DFT results

With DFT (r2SCAN), we obtain for ZnTeO4 (space group Cmmm) a cell volume per atom of 11 Å3/atom.

With DFT (r2SCAN), we obtain for MgAl2SiN4 (space group Pmn21) a cell volume per atom of 10 Å3/atom.

With hybrid DFT (HSE06), we obtain for the strontium indium oxide Sr3In2O6 (space group I4/mmm) a cell volume per atom of 16 Å3/atom.

With DFT (r2SCAN), we obtain for GaAl4As5 (space group I-4) a cell volume per atom of 23 Å3/atom.